Calculated properties

Calculations on monoclinic TiV2Se4 (space group C2/m, no. 12) with r2SCAN shifted to the HSE06 gap yield a computed absorption onset energy minus bandgap of 0.08 eV, a lowest photon energy with direct absorption coefficient α_dir ≥ 10 μm⁻¹ of 0.79 eV, a direct-transition absorption coefficient α(589 nm) of 36 per μm and a maximum theoretical PV efficiency for a 0.5-micrometer-thick absorber (direct absorption only) of 18.8 %.

Calculations on orthorhombic ZrTiPt (space group Imma, no. 74) with DFT-r2SCAN yield a single-crystal elastic constant C11 of 233 GPa, a single-crystal elastic constant C12 of 88.9 GPa, a single-crystal elastic constant C13 of 154 GPa, a single-crystal elastic constant C22 of 362 GPa, a single-crystal elastic constant C23 of 90.2 GPa and a single-crystal elastic constant C33 of 280 GPa.